First-principles data

Stillinger-Weber (force field) gives Cd2Zn3S4Te [R3m] a C44 of 27.82 GPa, a VRH Poisson's ratio of 0.326, a longitudinal acoustic velocity (polycrystalline average) of 5.281 km s⁻¹, a polycrystalline transverse sound velocity of 2.683 km s⁻¹ and a Debye temperature derived from elastic moduli of 313.3 K.
PET-MAD-S 1.6 (machine-learned potential) gives Cd3F2Br4 [I4/mmm] a C44 of 1.81 GPa and a VRH Poisson's ratio of 0.372.
PET-MAD-S 1.6 (machine-learned potential) predicts that Lu3Sc2N5 [R-3m] has a C44 of 158.5 GPa.
GFN1-xTB (tight binding) gives trigonal Ga3Al3P2As4 [P3m1, #156] a C44 of 25.72 GPa, a VRH Poisson's ratio of 0.281 and a Vickers hardness (empirical model) of 4.874 GPa.
MACE-MPA-0 (machine-learned potential) predicts that hexagonal HfMoN2 [P-6m2, #187] has a C44 of 102.2 GPa, a VRH Poisson's ratio of 0.305, a longitudinal acoustic velocity (polycrystalline average) of 6.270 km s⁻¹, a polycrystalline transverse sound velocity of 3.320 km s⁻¹ and a Debye temperature derived from elastic moduli of 496.2 K.
MACE-MPA-0 (machine-learned potential) gives rhombohedral CdZrO3 (cadmium zirconate) [R32, #155] a C44 of 32.60 GPa, a VRH Poisson's ratio of 0.376, a longitudinal acoustic velocity (polycrystalline average) of 5.407 km s⁻¹, a polycrystalline transverse sound velocity of 2.412 km s⁻¹ and a Debye temperature derived from elastic moduli of 336.9 K.
PET-OMAD-S (machine-learned potential) predicts that tetragonal Zn6Te3S2Se [P-4m2, #115] has a C44 of 34.28 GPa, a highest zone-center phonon frequency of the computed cell of 289.6 cm⁻¹ and a mixing enthalpy with respect to P-4m2 Zn6S5Se and P-4m2 Zn6Te5Se of 40.69 meV/atom.
PET-MAD-S 1.6 (machine-learned potential) gives rhombohedral Cd2NF [R-3m, #166] a C44 of 17.70 GPa, a VRH Poisson's ratio of 0.375, a longitudinal acoustic velocity (polycrystalline average) of 4.229 km s⁻¹, a polycrystalline transverse sound velocity of 1.892 km s⁻¹ and a Debye temperature derived from elastic moduli of 261.4 K.
LDA predicts that trigonal CdZn5S6 [P3m1, #156] has a C44 of 26.40 GPa, a VRH Poisson's ratio of 0.326, a longitudinal acoustic velocity (polycrystalline average) of 5.253 km s⁻¹, a polycrystalline transverse sound velocity of 2.668 km s⁻¹ and a Debye temperature derived from elastic moduli of 331.4 K.
SevenNet-l3i5 (machine-learned potential) predicts that tetragonal Ti2FeCo [P4/mmm, #123] has a C44 of 34.26 GPa and a VRH Poisson's ratio of 0.390.
PET-OMat-S (machine-learned potential) gives In5As2Sb3 [R3m] a C44 of 16.04 GPa, a VRH Poisson's ratio of 0.297, a Vickers hardness (empirical model) of 2.831 GPa, a longitudinal acoustic velocity (polycrystalline average) of 3.478 km s⁻¹, a polycrystalline transverse sound velocity of 1.870 km s⁻¹ and a Debye temperature derived from elastic moduli of 192.4 K.
SevenNet-0 (machine-learned potential) predicts that rhombohedral CuZnSe2 [R3m, #160] has a C44 of 10.40 GPa, a VRH Poisson's ratio of 0.403, a longitudinal acoustic velocity (polycrystalline average) of 3.802 km s⁻¹, a polycrystalline transverse sound velocity of 1.532 km s⁻¹ and a Debye temperature derived from elastic moduli of 183.3 K.
MACE-MPA-0+D3(BJ) (machine-learned potential) gives Sc2In2Al3N7 [R3m] a C44 of 126.2 GPa and a VRH Poisson's ratio of 0.252.
GGA-PBE predicts that ferroelectric lithium metaniobate has a C44 of 47.72 GPa, a VRH Poisson's ratio of 0.270, a longitudinal acoustic velocity (polycrystalline average) of 6.317 km s⁻¹, a polycrystalline transverse sound velocity of 3.546 km s⁻¹ and a Debye temperature derived from elastic moduli of 530.3 K. In the lab, it shows a C44 of 59.5 GPa (single crystal), a Poisson's ratio of 0.25, a longitudinal speed of sound of 7.43 km/s (single crystal, 290 K, at 500 MHz, pulse echo), a transverse speed of sound of 3.777 km/s (trigonal, single crystal, 293 K, Hill average of single-crystal constants, adiabatic, resonance) and a Debye temperature of 572.2 K (298 K, from elastic constants, Hill average from single-crystal elastic constants, ultrasonic pulse).
PET-OMat-S (machine-learned potential) predicts that Mg2HgZn2Te5 [R3m] has a C44 of 12.76 GPa.
GGA-PBEsol gives tetragonal Rb2KTaO8 [I-42m, #121] a C44 of 10.68 GPa, a highest zone-center phonon frequency of the computed cell of 901.8 cm⁻¹, a mixing enthalpy with respect to I-42m K3TaO8 and I-42m Rb3TaO8 of 5.819 meV/atom, a VRH Poisson's ratio of 0.317, a longitudinal acoustic velocity (polycrystalline average) of 3.349 km s⁻¹ and a polycrystalline transverse sound velocity of 1.732 km s⁻¹.